Computed values

r²SCAN+rVV10 gives a film of Nb$_6$C$_5$(021) (C2/m) on Cu$_3$Sn(100) (Pmmn) a work of separation (WoS) of 2.78 J m⁻², a shortest interfacial contact distance of 1.98 Å and a work function of the film minus that of the substrate of -1.21 eV.
r²SCAN+rVV10 predicts that Pmc21 AlInN2(100) [wurtzite (11-20)] on Cmc21 SrBi2Ta2O9(100) has a work of separation (WoS) of 3.38 J m⁻², a shortest interfacial contact distance of 1.79 Å and an interface dipole Δ of -0.88 eV.
r²SCAN+rVV10 gives the Nb(110)/Si-terminated CoSi(111) interface (remark: this method failed its lab check) an interfacial cleavage energy of 4.42 J m⁻², a work of adhesion (capped at twice the metal surface energy) of 4.42 J m⁻² and a wetting angle of 39 °.
r²SCAN+rVV10 with HSE06 band edges predicts that Pm-3m CuAu3(110) on Fm-3m SrF2(110) (remark: this method failed a lab check: a barrier's change between two metals on one substrate) has a φ$_{Bn}$ of 3.22 eV and a φ$_{Bp}$ of 5.85 eV.
r²SCAN+rVV10 with HSE06 band edges predicts that the Hf(0001)/NaCl(110) interface has a φ$_{Bn}$ of 1.33 eV.
DFT-r2SCAN predicts that Li on ZnTe(001) has an interfacial energy σ of -3.26 J m⁻².
r²SCAN+rVV10 predicts that a film of SrO$_2$(001) (I4/mmm) on Mg$_2$Sn(111) (Fm$\bar{3}$m) has a work of separation (WoS) of 2.16 J m⁻², a shortest interfacial contact distance of 1.94 Å and an interface dipole Δ of -0.55 eV.
r²SCAN+rVV10 gives a film of Cu$_3$Sn(100) (Pmmn) on SnNb$_2$O$_6$(100) (C2/c) a shortest interfacial contact distance of 2.62 Å and an interface dipole Δ of 0.94 eV.